crystal  space group  case  functional  remark  result
conversion of CH$_{3}$C(O)OOH and Ge(GeH$_{3}$)$_{3}$(SiH$_{2}$OH) to CH$_{3}$COOH and Ge(GeH$_{3}$)$_{3}$(OSiH$_{2}$OH) in an aqueous medium  -  1 molar in pure water, molecules treated as undissociated, explicit solvent omitted  LC-ωPBE-D3(BJ)/SMD//B3LYP-D4  checked against only a few measurements  reaction Gibbs energy Δ$_{r}$G at 25 °C -436.0 kJ/mol
Mo  Im-3m  Zn on Mo's site  RPBE + defect scattering theory  -  residual resistivity per atomic percent in the dilute limit 5.25 μΩ cm per at.%
Si$_{2}$H$_{6}$ adsorbed on O-precovered Ru(0001) with 5.9 O atoms per nm²  -  1.02 nm² surface supercell  rev-vdW-DF2  an adsorbate has partly split; it may split as it lands  nearest-neighbour Si_ads–Ru_surf distance 2.35 Å; nearest-neighbour H_ads–Ru_surf distance 1.70 Å; largest Si-H bond length inside the adsorbate 1.80 Å; Si-Si bond length of the adsorbed species 2.88 Å
alpha-quartz SiO2  P3221  C on Si's site next to interstitial H, charge -1, C1 symmetry, local vibrational mode: the 4th highest of 6, in a phonon gap  r2SCAN  its lab check passed, but had no case like this  harmonic wavenumber 1016 cm⁻¹; harmonic wavenumber ν̃ with the defect's carbon-12 atom replaced by carbon-13 1005 cm⁻¹
SiC  P6$_{3}$mc, no. 186  4H polytype, (11-20) biaxial tension, equal in-plane strains, zero stress normal to the plane  r2SCAN  -  volumetric strain under a biaxial strain of 12% 23.7 %; volumetric strain under a biaxial strain of 14% 28.2 %; volumetric strain under a biaxial strain of 16% 32.7 %; volumetric strain under a biaxial strain of 18% 37.4 %; volumetric strain under a biaxial strain of 20% 42.2 %
first intermediate in the aqueous cleavage of the Si-O bond of Si(OH)3-OSiH3 (a cluster model of SiO2) by water (helped by H3PO4)  -  3 further explicit waters, etchant at 1 mol/L, associative path; at this point: adduct  B3LYP-D4/C-PCM  -  Si–O distance to the leaving group 1.709 Å
the gas-phase dissociation HfCp(OH)3 → HfCp(OH)2 + OH  -  -  ωB97M-V//ωB97X-D3(BJ)  not checked against measurements  bond dissociation energy at 0 K 5.38 eV
gaseous ReS3  -  name: rhenium trisulfide  ωB97M-V without VV10//ωB97X-D3(BJ)  not checked against measurements  mean static electronic polarizability volume α′ 15.8 Å3
aqueous-phase reaction of H$_{2}$O$_{2}$ with the yttrium silicate model cluster Y(OH)$_{2}$(H$_{2}$O)–OSi(OH)$_{3}$ that breaks the Y–O bond but preserves the O–O bond  -  pathway with the entering group first bound to the metal, at 1 M etchant with 3 more explicit waters  ωB97M-V/C-PCM//B3LYP-D4  this method missed its lab check; includes the metal's uptake of water; the metal may hold too few waters; forms with a further bridge, which can be much lower, were left out  ΔG$_{RC}$ relative to isolated reactants (T = 25 °C) -88.7 kJ/mol; G$_{rel}$ of the 1st TS (forming Y–O bond, 25 °C, zero at separated reactants) -50.8 kJ/mol; ΔG(INT1) at 25 °C relative to separated reactants (scissile bond intact, incoming non-water ligand coordinated to the metal) -75.3 kJ/mol; relative Gibbs energy of TS2 (2 H transfers, 25 °C, separated reactants = 0) -59.5 kJ/mol; G(INT2) − G(separated reactants) at 25 °C (bond intact, new non-aqua ligand on the metal) -99.7 kJ/mol; relative free energy of TS3 (2 H transfers, 25 °C, isolated reactants = 0) -72.7 kJ/mol
Al(C$_{2}$H$_{5}$)$_{3}$(a) → Al(C$_{2}$H$_{5}$)$_{2}$(a) + C$_{2}$H$_{5}$(a), NiAl(110), Al/Ni termination  -  -  rev-vdW-DF2  -  Al–C distance in the transition state, breaking bond 3.17 Å; abs(ν$_{imag}$) at the TS, rigid slab 55 cm⁻¹; net Bader charge of the adsorbate at the transition state 0.15 e; ZPE correction to the forward barrier -0.03 eV
bare anatase TiO2(101)  -  F atom (bonded to Ti of the surface) of reacted F2 (split into 2 × F (on Ti)), coverage 0.86 per nm²  PBEsol ΔSCF on r2SCAN+rVV10 geometries  its lab check passed, but had no case like this; other products may be lower  F 1s core-electron binding energy (CEBE) from the adsorbate-free substrate's vacuum level on a scale anchored to one measured line 689.44 eV
Sc-substituted polar orthorhombic HfO$_{2}$ with Sc on 6.25% of cation sites and 1.56% of the O sites vacant to compensate it  -  (001) layer strained biaxially by -1%, random alloy modelled by a single Hf$_{30}$Sc$_{2}$O$_{63}$ SQS, no domain walls, long axis as 1 and polarization direction as 3, fluorite taken as the nonpolar reference  r2SCAN  not checked against measurements  stiffness coefficient C11 418 GPa; stiffness coefficient C22 412 GPa; stiffness coefficient C33 423 GPa; stiffness coefficient C23 142 GPa; stiffness coefficient C13 126 GPa; stiffness coefficient C12 172 GPa
intermediate in the aqueous cleavage of the Si-Cl bond of Si(SiH3)3-Cl (a cluster model of silicon after a halogen's etch) by water (helped by H3PO4)  -  3 further explicit waters, etchant at 1 mol/L, associative path; at this point: adduct  ωB97M-V/SMD//B3LYP-D4  -  Si-Cl WBO (bond to leaving group) 0.35; intrinsic atomic orbital (IAO) charge on the Si center 0.33 e; IAO charge on the leaving Cl -0.64 e; Wiberg bond index (WBI) for the new Si-O bond 0.40
InAs  P6$_{3}$mc, no. 186  shear displacement of 1/3[-12-10] across the (10-10) slip plane, glide between the more closely spaced pair of atomic layers, 1.24 Å apart  LDA on r2SCAN geometries  not checked against measurements  unstable stacking energy, atoms relaxed only perpendicular to the fault plane 1557 mJ/m²
the gas-phase reaction Ag(nacnac) → Ag + nacnac  -  nacnac: N,N'-dimethyl-2,4-pentanediiminato  a collision-limit estimate on ωB97M-V//PBE0-D3(BJ)  not checked against measurements  upper limit of log10 k∞ (k∞ in s⁻¹) at 200 °C -6.4; upper limit of log10 k∞ (k∞ in s⁻¹) at 300 °C -2.2; upper limit of log10 k∞ (k∞ in s⁻¹) at 400 °C 0.7
Si(OH)$_{3}$-SiH$_{3}$ + OH⁻ + N(CH$_{3}$)$_{4}$⁺ (aqueous Si–Si cleavage, Si cluster model)  -  1 M pre-complexed etchant, +3 explicit H2O, associative route  r2SCAN-D4/SMD//B3LYP-D4  this method missed its lab check  overall free-energy barrier ΔG‡ (25 °C, largest climb from the reactants or any earlier minimum) 54.1 kJ/mol; log10(k$_{Eyring}$/s⁻¹) per bond at 25 °C with 1 mol/L pre-associated etchant 3.3
MoO(OH)Cl$_{2}$(a) → MoOCl$_{2}$(a) + OH(a) at the Si-terminated Mo$_{3}$Si(110) surface  -  -  RPBE//rev-vdW-DF2  this method puts whole depositions too far uphill  energy change of the surface reaction, each species adsorbed on its own -0.22 eV
otherwise H-covered Si(110)  -  reaction PH2C(CH3)3(g) → PHC(CH3)3* + H* (dissociative adsorption) at two bonded surface atoms (bare Si and bare Si), 1.25 nm² cell  RPBE//r2SCAN+rVV10  not checked against measurements  adsorption energy before reaction (negative if bound) -0.52 eV; reaction energy from separated reactants to product -1.16 eV
antipolar orthorhombic Pbca HfO$_{2}$ with a boron cation fraction of 6.25% and a compensating oxygen-vacancy concentration of 1.56% of O sites  -  0 GPa, Hf$_{30}$B$_{2}$O$_{63}$ quasirandom supercell, single configuration  HSE06 on r2SCAN+rVV10 geometries  not checked against measurements  HOMO offset relative to the polar orthorhombic Pca2_1 phase, with levels aligned at the anions 0.02 eV; conduction-band-minimum shift from the polar Pca21 phase's value, anion-aligned -0.09 eV
CH$_{2}$CCHC(CH$_{2}$)O on a NiSi(010) surface terminated by both Ni and Si atoms (indexed with b < a < c)  -  -  optB88-vdW//rev-vdW-DF2  the same calculation in rev-vdW-DF2 missed its lab check  ΔE$_{form}$ with CH$_{4}$, H$_{2}$O and H$_{2}$ gases as the energy reference 3.95 eV
dissociative ionization of gas-phase NI$_{3}$ by electron impact to give NI$_{2}$⁺ + I + 2e⁻  -  -  CCSD(T)//ωB97X-D3(BJ)  not checked against measurements; a ground state's spin is unsure  thermodynamic threshold (T = 0 K) 9.92 eV
splitting of Si(OSiH$_{3}$)$_{2}$(OH)–CH$_{3}$ (a cluster mimicking low-k organosilica) at the Si–C bond by OH⁻ under aqueous conditions  -  with 3 extra explicit water molecules and 1 M etchant, via an associative route  B3LYP-D4/C-PCM  this method missed its lab check  Gibbs free energy rise ΔG (25 °C, between the two barrier-defining points of ωB97M-V) 167.5 kJ/mol
the reaction WOCl4* + H* → WOCl3* + HCl* on Si-terminated tetragonal WSi2(112)  -  -  rev-vdW-DF2  the saddle is only one stage's, and another may be higher; a lower path, on which other bonds change too, may exist; the barrier may be far too high, as the path may not begin at the reactant's lowest pose; DFT didn't follow the whole path  W–Cl distance in the transition state, breaking bond 3.00 Å; Cl–H distance in the transition state, forming bond 1.34 Å; abs(ν$_{imag}$) at the TS, rigid slab 39 cm⁻¹; net Bader charge of the adsorbate at the transition state -0.93 e; ZPE correction to the forward barrier -0.03 eV
m-ZrO$_{2}$  -  native oxygen interstitial, charge -1, spin 1/2, about C1 symmetry, nucleus: O with 2 O at 2.04 to 2.32 Å and 3 Zr at 2.11 to 2.36 Å, part of the defect and with the most spin  r2SCAN on HSE06 geometries  this charge is never the stable one; in a test radical the isotropic part was over 25% off the all-electron value  ¹⁷O hyperfine coupling (A$_{xx}$ + A$_{yy}$ + A$_{zz}$)/3 -87.6 MHz; ¹⁷O anisotropic HFCC A$_{aniso}$ (A∥ = A$_{iso}$ + 2A_aniso) -93.1 MHz
free pair of neutral helium and chlorine atoms  -  lowest-energy electronic solution found, vs. two non-interacting atoms  scalar-relativistic LDA  not checked against measurements  interaction energy at a separation of 1.2 Å 5.198 eV; interaction energy at a separation of 1.3 Å 3.537 eV; interaction energy at a separation of 1.4 Å 2.372 eV; interaction energy at a separation of 1.5 Å 1.561 eV; interaction energy at a separation of 1.6 Å 1.005 eV; interaction energy at a separation of 1.8 Å 0.376 eV
adatom of rhodium on the (001)-oriented surface of MnP-type RhSi terminated by silicon atoms  -  unreconstructed, termination with the lowest surface energy  PBEsol  not checked against measurements; its lowest form is Si vacancy plus Si adatom plus Rh adatom; may depend on the cell's size; may not be converged with the cell's size; this ideal face wouldn't be stable in equilibrium  ΔE$_{f}$^eff vs. stoichiometric bulk at 300 °C 0.28 eV
sapphire (Al$_{2}$O$_{3}$)  -  antimony-on-aluminum substitution, neutral defects at 1e20 cm⁻³  PBEsol (partly with r2SCAN force constants) + T-matrix and Boltzmann transport  the same calculation in r2SCAN missed its lab check  mean phonon-defect scattering rate τ⁻¹ at 2 THz from the force-constant perturbation V$_{K}$ alone 0.66 ns⁻¹; mean phonon-defect scattering rate τ⁻¹ at 3 THz from the force-constant perturbation V$_{K}$ alone 3.6 ns⁻¹; mean phonon-defect scattering rate τ⁻¹ at 4 THz from the force-constant perturbation V$_{K}$ alone 13 ns⁻¹; mean phonon-defect scattering rate τ⁻¹ at 6 THz from the force-constant perturbation V$_{K}$ alone 140 ns⁻¹; mean phonon-defect scattering rate τ⁻¹ at 8 THz from the force-constant perturbation V$_{K}$ alone 140 ns⁻¹; mean phonon-defect scattering rate τ⁻¹ at 12 THz from the force-constant perturbation V$_{K}$ alone 170 ns⁻¹
an isolated pair of neutral Ti and Rh atoms  -  lowest electronic state found, relative to the separate atoms  scalar-relativistic PBE0  not checked against measurements  interaction energy at a separation of 1.2 Å 33.78 eV; interaction energy at a separation of 1.3 Å 17.99 eV; interaction energy at a separation of 1.4 Å 8.297 eV; interaction energy at a separation of 1.5 Å 2.436 eV; interaction energy at a separation of 1.6 Å -0.928 eV; interaction energy at a separation of 1.8 Å -3.598 eV
monoclinic P21/c HfO$_{2}$ with 9.38% cation-site Cd doping and 4.69% of O sites vacant for charge compensation  -  0 GPa, Hf$_{29}$Cd$_{3}$O$_{61}$ quasirandom supercell, single configuration  HSE06 on r2SCAN+rVV10 geometries  not checked against measurements  computed band gap (counting any defect levels) 4.67 eV
O_i at the Σ9(114)[1-10] STGB in bcc W  -  34-site bicrystal (narrowest width 4.5 Å, GBs 13 Å apart) with one O per 0.21 nm² of GB, stretched normal to the GB plane at 0 K with the lateral cell vectors frozen  RPBE  not checked against measurements; the boundary with O rearranged before its highest stress  relative change in ideal tensile strength, (σ$_{max}$ − σ$_{max}$(clean GB))/σ$_{max}$(clean GB) -20.4 %
wurtzite GaN  P63mc  Ru on Ga's site, in its lowest form at each charge  DD-r2SCAN  not checked against measurements  min eig(P$_{ij}$), elastic dipole tensor, q = +1, E$_{F}$ − E$_{VBM}$ = 0 (positive for expansion) 0.7 eV; elastic dipole tensor, middle principal component, q = +1, E$_{F}$ at VBM, positive if the defect expands the lattice 5.2 eV; highest elastic dipole principal value for the defect with charge +1, Fermi level at the top of the valence band (expansion positive) 5.2 eV
Hf$_{0.5}$Zr$_{0.5}$O$_{2}$ in the tetragonal P42/nmc phase with 6.25% silicon substitution on the cation sublattice  -  in-plane cell vectors of the polar phase's (111) plane scaled by -2% biaxial strain, own orientation of lowest energy, one special quasi-random Hf$_{15}$Zr$_{15}$Si$_{2}$O$_{64}$ cell  r2SCAN+rVV10  the tetragonal cell is distorted, and is tetragonal only on average  Born effective charge Z* of Si (average) 3.91 e; Born effective charge Z* of Hf (average) 5.22 e; Born effective charge Z* of Zr (average) 5.28 e; Born effective charge Z* of O (average) -2.58 e